Computed values

## Hf5Si3 (No. 193), Be_Si center, substituted fraction x = 1/12
DFT-r2SCAN results
energy of substitution: 1.78 eV

## BaIr2 (No. 212), Si_Ir center, substituted fraction x = 1/16
MACE-MPA-0 (machine-learned potential) results
energy of substitution: -1.89 eV

## Sc4IrPt2Zn (No. 166), Zr_Sc center (8-fold site), substituted fraction x = 1/16
DFT-HSE06 results
energy of substitution: 0.64 eV

## Ba3Mg2As4 (No. 12), Rb_Ba center (6-fold site), substituted fraction x = 1/12
DFT-PBEsol results
energy of substitution: 1.79 eV

## LaYAgZn (F-43m), Ni substituting for Ag, 1 in 8
DFT (LDA) results
remark: doubtful: it includes the strain energy of another functional's geometry
energy of substitution: 0.22 eV

## La2Ni4GeP3 (Cmm2), Se substituting for P (site 3 of 3), 1 in 9
MACE-MPA-0 (machine-learned potential) results
energy of substitution: 0.52 eV

## AgNCO (No. 11), B_N center, substituted fraction x = 1/12
r²SCAN+D3(BJ) results
energy of substitution: 2.57 eV

## ScHfPt4Al2 (No. 187), Zr_Hf center, substituted fraction x = 1/4
MACE-MPA-0 (machine-learned potential) results
energy of substitution: -0.01 eV

## GeS2 (P42/nmc), Cd substituting for Ge, 1 in 8
vdW-DF-cx results
remark: doubtful: it includes the strain energy of another functional's geometry
energy of substitution: 1.28 eV

## VNi5In (No. 123), Zn_Ni center (10-fold site), substituted fraction x = 1/20
DFT-PBEsol results
energy of substitution: 0.48 eV

## Y4AsSb3 (Cmmm), Sn substituting for As, 1 in 4
DFT (LDA) results
remark: doubtful: it includes the strain energy of another functional's geometry
energy of substitution: 1.98 eV

## In5Al2P7 (No. 1), Ge_In center (site 2 of 5), substituted fraction x = 1/10
TM results
remark: doubtful: it includes the strain energy of another functional's geometry
energy of substitution: 1.19 eV

## CdIn4As4Se (No. 160), Ge_As center (site 1 of 4), substituted fraction x = 1/16
DFT-PBEsol results
energy of substitution: 1.23 eV

## Hf2RuRh (No. 225), Ag_Rh center, substituted fraction x = 1/8
DFT-r2SCAN results
energy of substitution: 2.11 eV

## 6H-SiC (No. 186), Te_Si center (site 1 of 3), substituted fraction x = 1/24
GAM results
energy of substitution: 7.77 eV

## LaIr4Zn8 (No. 12), Hg_Zn center (next to 4 Ir and 6 Zn), substituted fraction x = 1/16
DFT-r2SCAN results
energy of substitution: 1.08 eV

## Pt5InGe (No. 123), Ag_Pt center (12-fold site), substituted fraction x = 1/20
DFT-HSE06 results
energy of substitution: 0.24 eV

## Mg2CoSn (No. 194), In_Sn center, substituted fraction x = 1/8
DFT-r2SCAN results
energy of substitution: 0.57 eV

## TeO3, Cl_O center in a sheet, substituted fraction x = 1/24
PBEsol+D3(BJ) results
remark: doubtful: it includes the strain energy of another functional's geometry
energy of substitution: 1.78 eV

## Ti2Cu3Al (No. 194), Ga_Al center, substituted fraction x = 1/6
MACE-MPA-0 (machine-learned potential) results
energy of substitution: 0.00 eV

## CN (No. 58), Ga_C center, substituted fraction x = 1/32
MACE-MPA-0 (machine-learned potential) results
energy of substitution: 1.45 eV

## Ta5Si3 (No. 69), Sb_Ta center (4-fold site), substituted fraction x = 1/20
DFT-PBEsol results
energy of substitution: 4.72 eV

## rhombohedral As2Te3, S_As center, substituted fraction x = 1/14
rVV10 results
energy of substitution: 0.57 eV

## InAl5As5Sb (Pm), S substituting for As (site 2 of 5), 1 in 20
r²SCAN+rVV10 results
energy of substitution: 0.22 eV